Computed values

With PBE0-D3(BJ)//ωB97X-D3(BJ), we obtain for the gas-phase dissociation CH2BrI → CH2I + Br (remark: not checked against measurements) a bond dissociation energy at 0 K of 2.72 eV.

Calculations on the gas-phase dissociation W(NtBu)2(NMe2)2 → W(NtBu)(NMe2)2 + NtBu with B2GP-PLYP-D3(BJ)//ωB97X-D3(BJ) (remark: not checked against measurements) yield a bond dissociation energy at 0 K of 5.71 eV.

With PBE0-D3(BJ)//ωB97X-D3(BJ), we obtain for the gas-phase dissociation Ti(NMe2)(OH)2 → Ti(NMe2)(OH) + OH (remark: not checked against measurements) a bond dissociation energy at 0 K of 5.14 eV.

Calculations on the gas-phase dissociation GeHMe2Cl → GeHMe2 + Cl with B2GP-PLYP-D3(BJ)//ωB97X-D3(BJ) (remark: not checked against measurements) yield a bond dissociation energy at 0 K of 4.36 eV.

With B2GP-PLYP-D3(BJ)//ωB97X-D3(BJ), we obtain for gas-phase SnH2(SiH3) fragmenting into SnH(SiH3) and atomic hydrogen (remark: not checked against measurements) a bond dissociation energy at 0 K of 2.05 eV.

With r²SCAN-D4//ωB97X-D3(BJ), we obtain for gas-phase HfCl(OH) fragmentation yielding HfCl and OH (remark: not checked against measurements; the spin-orbit correction may lower a closed shell slightly too much) a bond dissociation energy at 0 K of 5.78 eV.

Calculations on gas-phase TeO2Cl2 fragmenting into TeOCl2 and atomic oxygen with PBE0-D3(BJ)//ωB97X-D3(BJ) (remark: not checked against measurements) yield a bond dissociation energy at 0 K of 1.89 eV.

Calculations on gas-phase AlI3 fragmenting into AlI2 and atomic iodine with r²SCAN-D4//ωB97X-D3(BJ) (remark: not checked against measurements) yield a bond dissociation energy at 0 K of 3.24 eV.

Calculations on gas-phase Ir(PF3)4 fragmentation yielding Ir(PF3)3 and PF3 with ωB97M-V//ωB97X-D3(BJ) (remark: not checked against measurements) yield a bond dissociation energy at 0 K of 1.75 eV.

With B2GP-PLYP-D3(BJ)//ωB97X-D3(BJ), we obtain for the gas-phase dissociation Si(OMe)3(OCH2CF3) → Si(OMe)3 + OCH2CF3 (remark: not checked against measurements) a bond dissociation energy at 0 K of 5.43 eV.

With CCSD(T)//ωB97X-D3(BJ), we obtain for the gas-phase dissociation SnCp(OH) → SnCp + OH (remark: not checked against measurements) a bond dissociation energy at 0 K of 4.09 eV.

Calculations on the gas-phase dissociation NbO2F → NbOF + O with r²SCAN-D4//ωB97X-D3(BJ) (remark: not checked against measurements) yield a bond dissociation energy at 0 K of 6.86 eV.

Calculations on the gas-phase dissociation TiOI → TiO + I with ωB97M-V//ωB97X-D3(BJ) (remark: not checked against measurements) yield a bond dissociation energy at 0 K of 3.29 eV.

With CCSD(T)//ωB97X-D3(BJ), we obtain for gas-phase HfCl(OH)2 fragmentation yielding HfCl(OH) and OH (remark: not checked against measurements; the spin-orbit correction may lower a closed shell slightly too much) a bond dissociation energy at 0 K of 5.45 eV.

Calculations on gas-phase RhI3 fragmenting into RhI2 and atomic iodine with B2GP-PLYP-D3(BJ)//ωB97X-D3(BJ) (remark: not checked against measurements; includes a large, rough spin-orbit shift; a ground state's spin is unsure) yield a bond dissociation energy at 0 K of 2.27 eV.

With B2GP-PLYP-D3(BJ)//ωB97X-D3(BJ), we obtain for gas-phase SbCl2(SH) fragmenting into SbCl(SH) and atomic chlorine (remark: not checked against measurements) a bond dissociation energy at 0 K of 3.31 eV.

Calculations on gas-phase MoI4 fragmenting into MoI3 and atomic iodine with r²SCAN-D4//ωB97X-D3(BJ) (remark: not checked against measurements) yield a bond dissociation energy at 0 K of 2.48 eV.

Calculations on the gas-phase dissociation Se2 → Se + Se (parent molecule: diselenium) with B2GP-PLYP-D3(BJ)//ωB97X-D3(BJ) (remark: not checked against measurements) yield a bond dissociation energy at 0 K of 3.33 eV.

Calculations on gas-phase CH2CN fragmenting into CHCN and atomic hydrogen (parent molecule: cyanomethyl radical) with B2GP-PLYP-D3(BJ)//ωB97X-D3(BJ) (remark: not checked against measurements; spin-contaminated) yield a bond dissociation energy at 0 K of 4.45 eV.

Calculations on the gas-phase dissociation SiOF → SiF + O with ωB97M-V//ωB97X-D3(BJ) (remark: not checked against measurements) yield a bond dissociation energy at 0 K of 5.60 eV.

Calculations on the gas-phase dissociation Si(NMe2)(OMe)3 → Si(OMe)3 + NMe2 with PBE0-D3(BJ)//ωB97X-D3(BJ) (remark: not checked against measurements) yield a bond dissociation energy at 0 K of 4.15 eV.

Calculations on the reaction BaS(g) → Ba(g) + S(g) with PBE0-D3(BJ)//ωB97X-D3(BJ) (remark: not checked against measurements) yield a bond dissociation energy at 0 K of 4.62 eV.

Calculations on gas-phase SiO(OH) fragmentation yielding SiO and OH with CCSD(T)//ωB97X-D3(BJ) (remark: not checked against measurements) yield a bond dissociation energy at 0 K of 2.55 eV.

Calculations on the gas-phase dissociation GaMe(vinyl) → Ga(vinyl) + CH3 with r²SCAN-D4//ωB97X-D3(BJ) (remark: not checked against measurements) yield a bond dissociation energy at 0 K of 1.40 eV.

Calculations on the gas-phase dissociation Ru(Me-amd) → Ru + Me-amd (Me-amd: N,N'-dimethylacetamidinato) with PBE0-D3(BJ)//ωB97X-D3(BJ) (remark: not checked against measurements; a ground state's spin is unsure; an atom's spin-orbit lowering may be too small) yield a bond dissociation energy at 0 K of 2.67 eV.

With PBE0-D3(BJ)//ωB97X-D3(BJ), we obtain for the gas-phase dissociation Fe(OH) → Fe + OH (remark: not checked against measurements; a ground state's spin is unsure) a bond dissociation energy at 0 K of 3.51 eV.

With PBE0-D3(BJ)//ωB97X-D3(BJ), we obtain for the gas-phase dissociation SiH2(SiMe3) → SiH(SiMe3) + H (remark: not checked against measurements) a bond dissociation energy at 0 K of 3.21 eV.

Calculations on the reaction CdI(g) → Cd(g) + I(g) with CCSD(T)//ωB97X-D3(BJ) (remark: not checked against measurements) yield a bond dissociation energy at 0 K of 0.86 eV.

Calculations on the gas-phase dissociation CoCl2(NHMe2) → CoCl2 + HNMe2 with r²SCAN-D4//ωB97X-D3(BJ) (remark: not checked against measurements) yield a bond dissociation energy at 0 K of 1.33 eV.

Calculations on gas-phase ClCN fragmenting into CN and atomic chlorine (parent molecule: cyanogen chloride) with CCSD(T)//ωB97X-D3(BJ) (remark: not checked against measurements) yield a bond dissociation energy at 0 K of 4.30 eV.

Calculations on gas-phase NiHCl fragmenting into NiH and atomic chlorine with CCSD(T)//ωB97X-D3(BJ) (remark: not checked against measurements) yield a bond dissociation energy at 0 K of 3.38 eV.

With ωB97M-V//ωB97X-D3(BJ), we obtain for the gas-phase dissociation CoHCl2 → CoCl2 + H (remark: not checked against measurements) a bond dissociation energy at 0 K of 1.08 eV.